Computed values

Calculations on triclinic C9H10N4O (P-1, #2) with r2SCAN+rVV10 yield a bulk elastic modulus of 15 GPa.

Calculations on monoclinic Bi1 La2 O5 (C2, #5) with DFT (r2SCAN) yield a bulk elastic modulus of 93 GPa.

Calculations on monoclinic Fe1 Ni1 Se4 (P2_1/c, #14) with DFT (r2SCAN) yield a bulk elastic modulus of 91 GPa.

With DFT (r2SCAN), we obtain for monoclinic Mg4 O5 Zn1 (C2/m, #12) a bulk elastic modulus of 171 GPa.

With DFT (r2SCAN), we obtain for rhombohedral B1 Hf2 Se1 (R-3m, #166) a bulk elastic modulus of 141 GPa.

With r2SCAN+rVV10, we obtain for C20H20S2 (P-1) a bulk elastic modulus of 12 GPa.

Calculations on orthorhombic Al6 Co5 Ru1 (Cmmm, #65) with DFT (r2SCAN) yield a bulk elastic modulus of 182 GPa.

Calculations on tetragonal Ni2 Zn5 (P4/mbm, #127) with DFT (r2SCAN) yield a bulk elastic modulus of 127 GPa.